DFT results

Cu3Au-type PtNi3 / LDA / net magnetization: 0.52 Bohr magnetons per atom [experiment: saturation moment per atom 0.38 μB (Cu3Au type (L1_2), ordered, annealed, ordered; extrapolated to 0 K)]
Se2 Zr1 in P63/mmc, P_{Se} center (site 2 of 2), substituted fraction x = 1/24 / HSE06+D3(BJ) (remark: doubtful: it includes the strain energy of another functional's geometry) / substitution energy E_sub: 1.87 eV
Cu4 Mg1 Sc2 Y1 in R-3m, Zn_{Cu} center (11-fold site), substituted fraction x = 1/16 / HSE06 / density of electronic states g(E) within roughly 0.4 eV on either side of the Fermi level: 0.520 states/eV per atom
Au2 In1 Sb1 in R-3m, (11-20) surface plane, film thickness 4.2 Å / PBEsol+D3 / vacuum work function: 4.05 eV
Au3 Cu1 Pd2 Sn6 in P-3m1, (10-10) surface plane, film thickness 7.2 Å / r2SCAN+SOC (remark: doubtful: it includes the strain energy of another functional's geometry) / surface energy σ: 0.81 J/m²
YHBrI in P-3m1, sheet, 2 layers / LDA / harmonic average of the effective mass of holes over crystal directions: 1.028 m0
Ag1 Cl6 Li2 Tl1 in R3, Al_{Tl} center, substituted fraction x = 1/4 / PBEsol / substitution energy E_sub: -3.25 eV
MgSc3Ir2 in P4/mmm / r²SCAN / lattice constant a: 3.128 angstrom / lattice parameter c: 11.85 angstrom
MgLaZn2In in I-4m2, neutral Zn-on-Mg antisite, 25-atom cell / r²SCAN / density of electronic states g(E) within roughly 0.4 eV on either side of the Fermi level: 0.490 states/eV per atom
hcp Rh in P63/mmc, neutral V_{Rh} center, 36-atom host supercell, chemical potentials taken from the elemental phases / PET-MAD-S 1.6 (machine-learned potential) / ΔEf: 1.78 eV [experiment: Rh (Fm-3m): vacancy formation energy 1.71 eV]
Ga1 La1 Rh1 in P-62m, (10-10) surface plane, film thickness 18.4 Å / HSE06 / computed E_gap: 0.00 eV
Cd1 Pb2 Se1 Te2 in P3m1, (11-20) surface plane, film thickness 10.9 Å / HSE06 / avg. NN distance rNN: 2.849 angstrom / extent of the slab's atomic coordinates along the surface normal: 9.534 angstrom / shortest nearest-neighbor distance: 2.610 angstrom
Hf3NbC4 in Cmmm, neutral Hf vacancy (site 1 of 2), 32-atom cell, from the pure elements / PBEsol (remark: doubtful: the cell's symmetry or starting geometry may have kept it from a lower structure) / ΔEf: 8.00 eV
Co1 Ga1 Pd1 Ti1 in I-4m2, neutral Ti_{Pd} center, 32-atom simulation cell / HSE06 / density of electronic states g(E) within roughly 0.4 eV on either side of the Fermi level: 0.290 states/eV per atom
Rb1 S2 Te1 in P1 / MGGAC (remark: doubtful) / harmonic average of the effective mass of holes over crystal directions: 1.106 m0
Al6 Co3 Pt1 Rh2 in Amm2 / PBEsol / average distance d_avg from Rh to the 8 nearest atoms: 2.530 angstrom
ScPt2Zn in I-4m2, neutral Sc-on-Pt antisite (site 2 of 2), 36-atom cell / PBEsol / density of electronic states g(E) within roughly 0.4 eV on either side of the Fermi level: 0.356 states/eV per atom
Co1 Rh1 Se4 Ti1 in Cm, (010) surface plane, film thickness 5.2 Å / HSE06 / computed E_gap: 0.75 eV
Pb4MgTe3Se2 in I4mm / r²SCAN / average volume per atom: 31.7 Å³/atom
Hf2 Pt1 Si3 in Fmmm / HSE06 / density of electronic states g(E) within roughly 0.4 eV on either side of the Fermi level: 0.227 states/eV per atom
Al1 Pd1 Rh1 Zn1 in P4mm, (110) surface plane, film thickness 10.7 Å / BEEF-vdW (remark: doubtful: it includes the strain energy of another functional's geometry) / surface energy σ: 1.47 J/m²
Ba1 Ca1 Ni1 in P21/m, (010) surface plane, film thickness 6.2 Å / PET-OMat-S (machine-learned potential) / surface energy σ: 0.41 J/m²
TiMnIr2Co2Al2 in P-4m2 / SCAN+rVV10 / density of electronic states g(E) within roughly 0.4 eV on either side of the Fermi level: 0.259 states/eV per atom / spin polarization around the Fermi energy: 55.11 % / largest single-site spin moment (m_max): 3.292 μ_B
O4 Pd1 Sr2 in Pbam / HISS+SOC / computed minimum vertical band gap: 3.341 eV / harmonic average of the effective mass of holes over crystal directions: 1.661 m0
Al2 As1 In2 P3 in Fmm2, neutral In_{i} center, 32-atom host supercell, chemical potentials taken from the elemental phases / HSE06 (remark: doubtful: it includes the strain energy of another functional's geometry) / ΔEf: 4.83 eV
In1 Ni5 V1 in P4/mmm, neutral In_{V} center, 28-atom simulation cell / LDA / density of electronic states g(E) within roughly 0.4 eV on either side of the Fermi level: 0.624 states/eV per atom
Hf3 O8 Ti1 in Pm, La_{Hf} center (site 3 of 3), substituted fraction x = 1/12 / PBEsol (remark: doubtful: two programs disagree under PBEsol) / substitution energy E_sub: 3.33 eV
Ir5 Mn1 in Cmmm, (010) surface plane, film thickness 11.4 Å / PBEsol+DMFT / maximum long-time d-shell magnetic moment in the paramagnetic phase: 1.866 μ_B / largest instantaneous d-shell moment m_inst: 2.650 μ_B
Au12 Mg1 Pd3 in P4/mmm, neutral Mg_{Au} center (site 4 of 5), 32-atom host supercell, chemical potentials taken from the elemental phases / r²SCAN / ΔEf: -1.23 eV
Ag1 Au4 Ni1 in P4/mmm / r²SCAN / density of electronic states g(E) within roughly 0.4 eV on either side of the Fermi level: 0.641 states/eV per atom
Ni1 P1 Ti1 in Pnma, Al_{Ni} center, substituted fraction x = 1/8 / SOGGA11 (remark: doubtful: it includes the strain energy of another functional's geometry) / substitution energy E_sub: 1.21 eV
Ag1 Bi2 F8 in C2/m / PBEsol / elastic-constant Debye temperature TD: 250.0 K